First-principles data

Q: What does transition-state theory on rev-vdW-DF2//r2SCAN+rVV10 give for the reaction HfCp2Cl2 → HfC10H10Cl* + Cl* (HfCp2Cl2 = dichlorobis(cyclopentadienyl)hafnium) on amorphous HfO₂ surface bearing 6.7 OH groups per nm² (1.19 nm² supercell, gas pressure 10 Pa) (remark: this method missed its lab check on sticking probabilities; one patch of a glass that a learned potential made; the product can fall back, so it assumes a further step that takes 1 s; the saddle covers only part of the step; with estimated vibrations)?
A: The log10(net TOF / s⁻¹) at 150 °C, without competing reactions is -2.3, the log10(net TOF / s⁻¹) at 250 °C, without competing reactions is -3.8, the log10(net TOF / s⁻¹) at 350 °C, without competing reactions is -5.6 and the log10(net TOF / s⁻¹) at 450 °C, without competing reactions is -6.9.

Q: What does transition-state theory on rev-vdW-DF2//r2SCAN+rVV10 give for the reaction [C6H5N]H* + Ru(EtCp)(NC4H4) → [C6H5N]Ru(NC4H4)* + EtCpH (Ru(EtCp)(NC4H4) = (ethylcyclopentadienyl)(pyrrolyl)ruthenium) at a full inhibitor layer of aniline (bound by aniline → C6H6N* + ½ H2; 1.9 per nm²) on pristine Ru(0001) (1.57 nm² supercell, gas pressure 10 Pa) (remark: not checked against measurements; a higher saddle may lie on the way; other bonds change too; with estimated vibrations)?
A: The log10(net TOF / s⁻¹) at 150 °C, without competing reactions is -7.8, the log10(net TOF / s⁻¹) at 250 °C, without competing reactions is -3.8 and the log10(net TOF / s⁻¹) at 350 °C, without competing reactions is -2.1.

Q: What does transition-state theory on r2SCAN+rVV10 give for the reaction Mo(CO)6 → MoC6O6(NH2)* (in which the surface's Si-N bond parts, with what it took from the surface in brackets) at a full inhibitor layer of 1,2,4-triazole (bound by triazole + NH2* → C2H2N3* + NH3; 3.4 per nm²) on amorphous Si₃N₄ with 4.3 NH₂ and 4.3 NH per 100 Å² of surface (1.16 nm² supercell, gas pressure 10 Pa) (remark: not checked against measurements; its edge-sharing tetrahedra may be unusually reactive; one patch of a glass that a learned potential made; the slab has a lower form; with estimated vibrations)?
A: The log10(net TOF / s⁻¹) at 150 °C, without competing reactions is -16.5, the log10(net TOF / s⁻¹) at 250 °C, without competing reactions is -13.4 and the log10(net TOF / s⁻¹) at 350 °C, without competing reactions is -11.3.

Task: estimate the transition-state theory on rev-vdW-DF2//r2SCAN+rVV10 result for the reaction Ru(PhEt)(Et-chd·H)* + H2 → Ru(Et-chd·H)(H2)* + PhEt (with further changes of bonds) on O-Ru(PhEt)(Et-chd·H)* on a-Al₂O₃ (7.2 OH per nm²), formed by reaction of Ru(PhEt)(Et-chd) with O-H* (1.11 nm² supercell, gas pressure 10 Pa) (remark: not checked against measurements; a higher saddle may lie on the way; a lower path may exist; one patch of a glass that a learned potential made; other bonds change too; the slab has a lower form).
Answer: log10(net TOF / s⁻¹) at 150 °C, without competing reactions -0.4, log10(net TOF / s⁻¹) at 250 °C, without competing reactions 0.4, log10(net TOF / s⁻¹) at 350 °C, without competing reactions 0.9 and log10(net TOF / s⁻¹) at 450 °C, without competing reactions 1.4

Task: estimate the transition-state theory on optB88-vdW//r2SCAN+rVV10 result for the reaction O-H* + HfCp(NMe2)3 → O-Hf(C5H5)(NMe2)2* + HNMe2 (HfCp(NMe2)3 = (cyclopentadienyl)tris(dimethylamido)hafnium) at a full inhibitor layer of butyl(dimethylamino)dimethylsilane (bound by SiMe2(nBu)(NMe2) + H* → SiC6H15* + C2H7N; 2.1 per nm²), less one molecule per cell, on amorphous SiO2 with 4.1 OH per nm² (1.45 nm² cell, gas at 10 Pa) (remark: not checked against measurements; an unconfirmed saddle; one patch of a glass that a learned potential made; the slab has a lower form; with estimated vibrations).
Answer: log10(net TOF / s⁻¹) at 150 °C, without competing reactions 4.1, log10(net TOF / s⁻¹) at 250 °C, without competing reactions 4.1 and log10(net TOF / s⁻¹) at 350 °C, without competing reactions 4.0

Q: What does transition-state theory on r2SCAN+rVV10 give for the reaction iPrOH → OiPr* + H* (by O-H scission; iPrOH = isopropanol) on pristine W(110) (1.13 nm² supercell, gas pressure 10 Pa) (remark: this method missed its lab check on sticking probabilities)?
A: The log10(net TOF / s⁻¹) at 150 °C, without competing reactions is 4.5, the log10(net TOF / s⁻¹) at 250 °C, without competing reactions is 4.5, the log10(net TOF / s⁻¹) at 350 °C, without competing reactions is 4.4 and the log10(net TOF / s⁻¹) at 450 °C, without competing reactions is 4.4.

Task: estimate the transition-state theory on rev-vdW-DF2//r2SCAN+rVV10 result for the reaction [C4H9S]* + Mo(NtBu)2(NMe2)2 → NMe2* + [C4H9S]Mo(NtBu)2(NMe2) (Mo(NtBu)2(NMe2)2 = bis(tert-butylimido)bis(dimethylamido)molybdenum) at a full inhibitor layer of butanethiol (bound by BuSH → C4H9S* + ½ H2; 5.9 per nm²) on pristine Mo(110) (1.54 nm² supercell, gas pressure 10 Pa) (remark: not checked against measurements; a surface atom is drawn up, over an unknown barrier; an inhibitor lifts off the surface, over an unknown barrier; from a constrained structure, not a true saddle; the final products' energy is unknown; with estimated vibrations).
Answer: log10(net TOF / s⁻¹) at 150 °C, without competing reactions -100.3, log10(net TOF / s⁻¹) at 250 °C, without competing reactions -82.3 and log10(net TOF / s⁻¹) at 350 °C, without competing reactions -70.1

Task: estimate the transition-state theory on r2SCAN+rVV10 result for the reaction C5H7O2* + H* → Hacac at a full inhibitor layer of acetylacetone (enol) (bound by Hacac + OH* → C5H7O2* + H2O; 2.8 per nm²) on OH-covered wurtzite CoO(0001) (5.7 bridging OH/nm²) as a model for the native oxide on Co (in-plane cell area 1.40 nm²) (remark: this method missed its lab check on layers' densities and losses).
Answer: log10(net TOF / s⁻¹) at 150 °C, without competing reactions -15.6, log10(net TOF / s⁻¹) at 250 °C, without competing reactions -9.1, log10(net TOF / s⁻¹) at 350 °C, without competing reactions -4.7 and log10(net TOF / s⁻¹) at 450 °C, without competing reactions -1.6

Q: What does transition-state theory on HSE06-D3(BJ)//r2SCAN+rVV10 give for the reaction N-H* + Ru(EtCp)(dmpd) → N-Ru(dmpd)* + EtCpH (Ru(EtCp)(dmpd) = (2,4-dimethylpentadienyl)(ethylcyclopentadienyl)ruthenium) on AlN(0001), with NH2 on three in four of the top Al atoms and NH3 on the rest (1.00 nm² cell, gas at 10 Pa) (remark: r2SCAN+rVV10 missed its lab check on sticking probabilities; an upper limit; crowded by its periodic images; the polar slab has an unscreened field; with estimated vibrations)?
A: The log10(net TOF / s⁻¹) at 150 °C, without competing reactions is -36.3, the log10(net TOF / s⁻¹) at 250 °C, without competing reactions is -29.6, the log10(net TOF / s⁻¹) at 350 °C, without competing reactions is -25.0 and the log10(net TOF / s⁻¹) at 450 °C, without competing reactions is -21.7.

Q: What does transition-state theory on optB88-vdW//r2SCAN+rVV10 give for the reaction MoO2Br2 → MoO2Br* + Br* at a full inhibitor layer of bis(dimethylamino)dimethylsilane (bound by SiMe2(NMe2)2 → SiC4H12N* + C2H6N*; 1.1 per nm²), less one molecule per cell, on bare TiN(100) surface (1.78 nm² supercell, gas pressure 10 Pa) (remark: not checked against measurements; its electronic state is in doubt; the product can fall back, so it assumes a further step that takes 1 s; with estimated vibrations)?
A: The log10(net TOF / s⁻¹) at 250 °C, without competing reactions is -4.4, the log10(net TOF / s⁻¹) at 400 °C, without competing reactions is -3.2 and the log10(net TOF / s⁻¹) at 550 °C, without competing reactions is -2.4.

Task: estimate the transition-state theory on optB88-vdW//r2SCAN+rVV10 result for the reaction NH2* + BuSH → SBu* + NH3 (BuSH = butanethiol) on a-Si₂N₂O with NH₂, OH and NH surface densities of 1.7, 3.4 and 3.4 nm⁻² (1.18 nm² supercell, gas pressure 10 Pa) (remark: r2SCAN+rVV10 missed its lab check on sticking probabilities; its edge-sharing tetrahedra may be unusually reactive; one patch of a glass that a learned potential made; the slab has a lower form).
Answer: log10(net TOF / s⁻¹) at 150 °C, without competing reactions -6.5, log10(net TOF / s⁻¹) at 250 °C, without competing reactions -5.5, log10(net TOF / s⁻¹) at 350 °C, without competing reactions -4.8 and log10(net TOF / s⁻¹) at 450 °C, without competing reactions -4.3

Q: What does transition-state theory on rev-vdW-DF2//r2SCAN+rVV10 give for the reaction Si-H* + SiHCl3 → Si-Cl* + SiH2Cl2 on H-passivated Si(110) with a single H bonded to every outermost Si atom (1.25 nm² supercell, gas pressure 10 Pa) (remark: this method missed its lab check on sticking probabilities)?
A: The log10(net TOF / s⁻¹) at 150 °C, without competing reactions is -18.6, the log10(net TOF / s⁻¹) at 250 °C, without competing reactions is -15.0, the log10(net TOF / s⁻¹) at 350 °C, without competing reactions is -12.6 and the log10(net TOF / s⁻¹) at 450 °C, without competing reactions is -10.8.